Simulation summary

| compound | space group | theory | remark | result |
|---|---|---|---|---|
| Ba4Ta2WO12 | R3m, No. 160 | r²SCAN | signs depend on the cell's orientation | r51 -4.22 pm/V; r22 -2.50 pm/V; r13 -1.05 pm/V; r33 0.25 pm/V |
| ordered MgTe0.75Se0.25 | R3m, No. 160 | r2SCAN and r2SCAN+rVV10 | signs depend on the cell's orientation | r33 0.82 pm/V; r22 0.75 pm/V; r13 -0.68 pm/V; r51 -0.58 pm/V |
| Ba2Ti6O11N2 | Cm, No. 8 | r²SCAN | signs depend on the cell's orientation | r13 5.18 pm/V; r33 4.09 pm/V; r62 -2.66 pm/V; r51 1.79 pm/V; r53 -1.62 pm/V; r11 0.92 pm/V |
| Ba2Ca2SbAsO | I4mm | r2SCAN and r2SCAN+rVV10 | signs depend on the cell's orientation | r13 4.13 pm/V; r33 -0.87 pm/V; r51 0.79 pm/V |
| La4Zr3O12 | P1, No. 1 | r²SCAN | signs depend on the cell's orientation | r11 5.18 pm/V; r13 -3.86 pm/V; r23 -3.13 pm/V; r21 2.30 pm/V; r12 2.09 pm/V; r31 1.93 pm/V |
| SrTeSe2 | Pm, No. 6 | r2SCAN and r2SCAN+rVV10 | signs depend on the cell's orientation | r62 -5.58 pm/V; r31 5.20 pm/V; r21 4.87 pm/V; r51 -2.88 pm/V |
| MgBeSi2P4 | I-4, No. 82 | r²SCAN | signs depend on the cell's orientation | r63 1.72 pm/V; r41 1.54 pm/V; r13 -0.37 pm/V; r51 -0.30 pm/V |
| GeO2 | C2 | r²SCAN | signs depend on the cell's orientation | r43 -1.43 pm/V; r32 -1.32 pm/V; r22 1.01 pm/V; r61 0.72 pm/V; r41 0.43 pm/V; r12 0.41 pm/V |
| Ca10V6O25 | P-6 | r²SCAN | signs depend on the cell's orientation | r11 1.93 pm/V; r22 -1.17 pm/V |
| W3Se2S4 | P-6m2, No. 187 | r2SCAN and r2SCAN+rVV10 | signs depend on the cell's orientation | r22 -0.34 pm/V |
| corderoite (Hg3S2Cl2) | - | r2SCAN and r2SCAN+rVV10 | signs depend on the cell's orientation | r41 2.52 pm/V |
| CaGeSe2 | Pm | r2SCAN and r2SCAN+rVV10 | signs depend on the cell's orientation | r62 -70.6 pm/V; r33 20.9 pm/V; r11 -13.1 pm/V; r21 -12.6 pm/V; r31 4.45 pm/V; r13 -3.40 pm/V |
| LaCoSeO6 | P312 | r2SCAN and r2SCAN+U | signs depend on the cell's orientation | r22 -0.82 pm/V; r41 -0.32 pm/V |
| LaPtSbO6 | P312, No. 149 | r²SCAN | signs depend on the cell's orientation | r22 -0.89 pm/V; r41 0.37 pm/V |
| Sr5OS4 | I4 | r2SCAN and r2SCAN+rVV10 | signs depend on the cell's orientation | r51 0.78 pm/V; r13 0.70 pm/V; r33 -0.24 pm/V; r41 -0.04 pm/V |
| Mg2ZnMoO6 | R3, No. 146 | r²SCAN | signs depend on the cell's orientation | r33 -20.7 pm/V; r13 -5.84 pm/V; r51 -5.36 pm/V; r11 1.11 pm/V; r22 -1.07 pm/V; r41 -0.06 pm/V |